First-principles data

Compound & Symmetry & System & Functional & Remark & Result \\
\hline
gas-phase reaction Al(hmds)3 → Al(hmds)2 + hmds & - & hmds: bis(trimethylsilyl)amido & PBE0-D3(BJ) & - & length of the Al-N bond to the dissociating ligand before dissociation 1.808 Å; total Wiberg-Mayer bond index to the leaving ligand 0.80; relaxed stretching force constant of the bond being broken 309 N/m; net charge on the dissociating ligand in the undissociated reactant from Bader analysis -0.82 e; vertical electronic dissociation energy (unrelaxed fragments) 503 kJ/mol \\
α-cristobalite SiO2(101) with 4.9 single silanols per nm² & - & Cl atom (in Cl3HOTa; bonded to Ta; Cl-Ta 2.26 Å) of the adsorbed product of the step O-TaCl4* + H2O → O-TaCl3(OH)* + HCl (earlier: TaCl5 binds at O-H and loses Cl as HCl), coverage 0.61 per nm² & r²SCAN ΔSCF on r²SCAN+rVV10 geometries & not checked against measurements; the product may have lower forms & core-level shift (CLS) of Cl 2p3/2 with respect to the mean over the distinct Cl atoms bound to Ta in the free TaCl5 molecule -0.47 eV; initial-state part of the Cl 2p3/2 shift (relative to Cl bonded to Ta in gaseous TaCl5, the mean over its unlike such atoms) 0.03 eV; final-state (screening) part of the Cl 2p3/2 shift (relative to Cl bonded to Ta in gaseous TaCl5, the mean over its unlike such atoms) -0.50 eV \\
a free-standing (001) film of 6 cation layers cut from β (C2/m) Ga2O3 & - & indexed on a 12.2 × 3.0 × 5.8 Å cell, 2×1 cell, with 1 × (O added as a peroxide) on each face per 37 Å² cell & r²SCAN+rVV10 & not checked against measurements & mean bond length of peroxide O bound to 2 cations (at the surface) 2.03 Å; mean Bader charge of peroxide O bound to 2 cations (at the surface) -0.66 e \\
pair of neutral Rb and Ba atoms in vacuum & - & lowest-energy state found, with respect to the isolated atoms & scalar-relativistic r²SCAN & not checked against measurements & interaction energy ΔE_int at 1.4 Å 68.50 eV; interaction energy ΔE_int at 1.5 Å 49.62 eV; interaction energy ΔE_int at 1.6 Å 36.11 eV; interaction energy ΔE_int at 1.8 Å 19.41 eV; interaction energy ΔE_int at 2 Å 10.71 eV; interaction energy ΔE_int at 2.2 Å 5.935 eV \\
MoSe2 monolayer supported on a polar α-In2Se3-like In2S3 monolayer & - & 30°-twisted 2×2-on-√3×√3 heterostructure, misfit strain in the polar layer, its tetrahedral side in contact, its dipole directed toward MoSe2 & HSE06 on r²SCAN+rVV10 geometries & not checked against measurements & valence band offset (MoSe2 VBM minus polar-layer VBM) 0.229 eV; valence band maximum of MoSe2 relative to the vacuum level below the polar layer -7.441 eV; CB offset of MoSe2 measured from the polar layer's CB edge -0.053 eV; E_C of MoSe2 relative to E_vac on the polar-layer side of the stack -5.512 eV \\
orthorhombic titanium monosilicide & #62 & free-standing (010) nanofilm (thickness 0.91 nm), 5-atomic-layer film with current flowing along [001] at 300 K & DFT-r2SCAN & not checked against measurements; very sensitive to the Fermi level & Sharvin conductance per width G_Sh/W at a Fermi-level offset of -0.2 eV 3.30 G₀/nm; Sharvin conductance per width G_Sh/W at a Fermi-level offset of -0.1 eV 2.83 G₀/nm; Sharvin conductance per width G_Sh/W at a Fermi-level offset of +0.1 eV 3.93 G₀/nm; Sharvin conductance per width G_Sh/W at a Fermi-level offset of +0.2 eV 5.76 G₀/nm \\
3C-SiC & F-43m & O on C's site, in its lowest form at each charge & DD-r²SCAN & not checked against measurements & (0/+1) defect level above the top of the valence band 2.48 eV; pressure coefficient of the (+1/0) transition level relative to the valence band maximum 12 meV/GPa; pressure coefficient of E_C − ε(+1/0) -13 meV/GPa \\
amorphous phase of In-Ga-Zn-O with 2:1:1 cation stoichiometry & - & Ga atom (bonded to 4 O at 1.83 to 1.91 Å), no defects, quench #4 & HSE06 on r²SCAN geometries & such values missed their lab check; a learned potential made the glass & ⁷¹Ga QCC (C_Q) 18.1 MHz \\
initially unpassivated, dimerized germanium (100) in the buckled p(2×2) structure, after adsorbing 15.6 fluorine atoms per nm² & - & removal of one surface atom as GeF2(g), cell area 1.28 nm² & rev-vdW-DF2//r²SCAN+rVV10 & not checked against measurements; a rebuilt layer, which a real surface needn't reach; an upper bound & energy cost of removal at the easiest site found, with any ligands abstracted from the surface 0.82 eV \\
bare Si(100), with buckled dimers (p(2×2)) & - & one impact of a neutral 5 eV F atom, incident along the normal, on a line that passes 1.79 Å from Si at the top and 0.84 Å from Si 1.4 Å below the top, slab at 0 K, depths below the host's highest atom, negative above it & r²SCAN molecular dynamics & the total energy wasn't well conserved; one trajectory, not a mean & total kinetic energy of the slab atoms after 39.1 fs 1.80 eV; total kinetic energy of the slab atoms after 48.7 fs 2.73 eV; total kinetic energy of the slab atoms after 71.9 fs 2.68 eV; total kinetic energy of the slab atoms after 105.4 fs 1.41 eV; total kinetic energy of the slab atoms after 171.1 fs 2.36 eV; total kinetic energy of the slab atoms after 243.1 fs 2.38 eV \\
clean Cu(111) surface & - & inhibitor layer of hexanethiol (bound by HexSH → C6H13S* + ½ H2), supercell area of 1.48 nm² & rev-vdW-DF2//r²SCAN+rVV10 & r2SCAN+rVV10 missed its lab check on layers' densities and losses & θ_sat, until sites run out or further molecules gain over 1.3 eV less than the first 6.1 molecules per nm² \\
interstitial Zn atom in organosilicate glass (SiCOH) with 25% CH2 bridges & - & charge state +1, averaged over the lowest-energy site in each cell & DFT-r2SCAN & this method missed its lab check; the glass is a bond-switching model & nearest-neighbor distance of Zn 2.11 Å \\
fcc palladium hydride & - & - & r²SCAN+rVV10//rev-vdW-DF2 & not checked against measurements; counts from a falsely ferromagnetic state of an element; has imaginary modes & Δ_fH at T = 298 K, harmonic, referenced to Pd(s) + H2(g) at p(H2) = 1 bar -0.122 eV per atom \\
polar orthorhombic (Pca21) HfO2 with Al on 6.25% of the cation sites and compensating vacancies on 1.56% of the O sites & - & clamped to the polar phase's (111) plane at -1% biaxial strain, in its own lowest orientation, one quasi-random Hf30Al2O63 cell & HSE06 on r²SCAN+rVV10 geometries & not checked against measurements & relative energy with respect to the ferroelectric Pca2_1 film 0.0 meV per formula unit \\
Ni at the Σ7 (21-30)[0001] symmetric tilt grain boundary in hcp Ru & - & substituting for Ru, 1.64 solute atoms per nm² & PBEsol + Landauer transport & the same calculation in r2SCAN missed its lab check on pure metals' clean boundaries; may not be converged & excess specific resistance relative to the clean boundary -0.007 fΩ m²; specific resistance 0.573 fΩ m²; average electron reflection coefficient 45.5 %; Landauer conductance divided by cross-sectional area 0.7946 ×10¹⁵ S/m² \\
HCO adsorbed on the (111) face of iridium after preadsorption of 1.9 C5H4CH3 groups per nm² & - & A = 1.61 nm² & rev-vdW-DF2 & - & net charge of the adsorbed species by Bader analysis -0.35 e; adsorption-induced work function shift Δφ -0.06 eV; largest harmonic frequency of the adsorbed species 2844 cm^-1 \\